* interfacial Zn in the Cu(111)/Si₃N₄(0001) coincidence interface (beta polymorph of Si₃N₄), solute at the most stable interstitial site, one per 0.50 nm², 9:1 coincidence cell, 0° rotation, Si₃N₄ strained by -0.3% and -0.3%: r2SCAN (remark: not checked against measurements; an idealized interface, with no sites tried inside the Si3N4) segregation energy from a substitutional site in bulk Cu (negative if bound) 0.70 eV
* P segregated at the Σ3 (112)[11̄0] symmetric tilt grain boundary in fcc Cu, 1 solute atom per 0.63 nm²: r2SCAN (remark: this method missed its lab check) segregation energy from a substitutional site in bulk Cu (negative if bound) (most stable site) -0.35 eV
* Ag segregated to the coincidence interface between Cu(111) and Ru(0001), one impurity atom per 0.72 nm², near-coincidence match of 13:12 surface cells, in-plane rotation 16.1°, misfit accommodated by straining the ruthenium -2.7% and -2.7%: PBEsol (remark: not checked against measurements; an idealized interface, with no sites tried inside the Ru) segregation energy from a substitutional site in bulk Cu (negative if bound) (most stable site) -0.03 eV
* zirconium at the commensurate interface between Cu(111) and the Ta-terminated (0001) surface of trigonal Ta₂N, one solute atom per 0.72 nm², with Ta₂N strained -1.2% and -1.2% to fit a 13:9 surface-cell match at 13.9° rotation: PBEsol (remark: not checked against measurements; an idealized interface, with no sites tried inside the Ta2N) segregation energy from a substitutional site in bulk Cu (negative if bound) (most stable site) -0.33 eV